Within HSEsol, MgCd4Se5 [I-4] is found to have a calculated smallest valence-to-conduction band separation at the same k-point of 1.83 eV, a calculated E_g^SOC of 1.69 eV, a volumetric mass density of 5.25 g/cm^3 and a decomposition energy (negative if stable) of 7 meV atom⁻¹.
Within r²SCAN, the hexagonal ordered Hf₀.₅Zr₀.₅N (101̄0) surface [P6₃/mmc, hexagonal] is found to have an electron work function of 3.1 eV.
rhombohedral V₂Ba₄O₈Te [R3̄m, rhombohedral] was studied in r²SCAN, where its heat of formation equals -2.9 eV/atom.
Within r²SCAN+rVV10, tetragonal AlCuSiSe₄ [I4̄, tetragonal] is found to have a heat of formation of -0.6 eV/atom.
NiCu4C4 [P-3m1] was studied in r²SCAN, where its shear modulus μ equals 56 GPa and its tensile modulus equals 141 GPa.
delta-bismuth triborate was studied in a calculation of effective masses (r²SCAN on HSE06's structure, without spin-orbit coupling) (remark: or more), where its highest hole effective mass in any crystal direction equals 50 m_e.
Within r²SCAN+rVV10, the monoclinic Rb₄AsBr₃ (100) surface [P2₁, monoclinic] is found to have a surface energy of 0.1 J m-2.
Within r²SCAN, the rhombohedral ordered In₁.₅Al₀.₅O₃ (112̄6) surface [R3, rhombohedral] (remark: may be polar) is found to have a surface energy of 1.5 J m-2.
tetragonal Pt₈Re [I4/mmm, tetragonal] was studied in r²SCAN, where its V/N equals 15 Å³ per atom.
Within r²SCAN, MgSeO3 [C2/c] is found to have a shear modulus μ of 31 GPa and a tensile modulus of 77 GPa.
the orthorhombic NiMo₃B₃ (113) surface [Cmcm, orthorhombic] (non-spin-polarized) was studied in r²SCAN, where its surface energy equals 3.1 J m-2.
Within r²SCAN, rhombohedral Al₂BeC₂ [R3m, rhombohedral] is found to have a volumetric mass density of 2.86 g/cm^3, a decomposition energy (negative if stable) of 48 meV atom⁻¹ and a cohesive energy of the solid of 5.44 eV/atom.
rhombohedral germanium telluride (GeTe) [R3̄m, rhombohedral] was studied in r²SCAN, where its calculated band-gap energy equals 0.0 eV. When GeTe (amorphous) is measured, the optical gap is 0.7 eV (amorphous).
Within r²SCAN+rVV10, orthorhombic La₇BaAs₆SeS [Pmmm, orthorhombic] is found to have a heat of formation of -2.0 eV/atom.
Within r²SCAN, cubic ZnNi₂Co [Fm3̄m, cubic] (remark: the magnetic order is undecided) is found to have a site magnetic moment (max.) of 2.01 μ_B, a magnetization of 0.66 T, an unsigned degree of spin polarisation at E_F of 40 % and an energy advantage of parallel spin alignment over the best alternative arrangement of 3.3 meV per magnetic atom.
scandium aluminate perovskite [Pnma, orthorhombic] was studied in r²SCAN, where its hole self-trapping energy equals 0.44 eV and its depth of the hole polaron level equals 1.77 eV.
cubic BiK₃S₃ [P2₁3, cubic] was studied in r²SCAN, where its heat of formation equals -1.1 eV/atom.
Within r²SCAN+rVV10, the orthorhombic SnAgKTe₂ (100) surface [Pnma, orthorhombic] is found to have a surface energy of 0.3 J m-2.
cubic ScSr₂AsO₆ [Fm3̄m, cubic] was studied in r²SCAN, where its calculated band-gap energy equals 3.9 eV.
Within r²SCAN, rhombohedral ZrNiN₂ [R3̄m, rhombohedral] is found to have a volumetric mass density of 6.95 g/cm^3, a decomposition energy (negative if stable) of 117 meV atom⁻¹ and a cohesive energy of the solid of 5.91 eV/atom.
Within r²SCAN+rVV10, tetragonal ZnNa₂Si₅ [I4̄2d, tetragonal] is found to have a net magnetic moment μ of 0.0 Bohr magnetons per atom.
The (01-18) surface of Ti4Mo3Co [R-3m] was studied in r²SCAN, where its electron work function equals 4.4 eV.
Rb4Ba4TiNb2WO15(O2) [P1] was studied in r²SCAN, where its volumetric mass density equals 4.93 g/cm^3, its decomposition energy (negative if stable) equals 25 meV atom⁻¹ and its cohesive energy of the solid equals 5.67 eV/atom.
A neutral vacant N site in triclinic ReW₂La₂SrN₉ [P1̄, triclinic] (N-rich regime) was studied in r²SCAN, where its formation energy E_f equals 2.0 eV.